First-principles data

With PET-OMAD-S (machine-learned potential), we obtain for Cd2Hg2ZnSe5 (Cm) (+0.75% biaxial strain in the (001) plane) a mean atomic volume of 27.3 Å^3/atom.
With DFT (LDA), we obtain for HfTiP (P-62m) a mean atomic volume of 15.3 Å^3/atom.